Crystal & Space group & Theory & Result \\
\hline
MgCu$_{3}$ & I4/mmm & r2SCAN meta-GGA & resistivity times mean free path, ρλ (in the basal plane) 7.690 10⁻¹⁶ Ω m²; resistivity times mean free path, ρλ (along c) 7.042 10⁻¹⁶ Ω m² \\
MgZn$_{6}$O$_{7}$ & Imm2 & MACE-MPA-0 (machine-learned potential) & shear modulus (Hill average) 42.34 GPa; Young's modulus (Hill average) 114.4 GPa; Poisson's ratio (Hill average) 0.351; longitudinal speed of sound in a polycrystal 6.032 km/s; transverse speed of sound in a polycrystal 2.892 km/s; elastic Debye temperature 418.5 K \\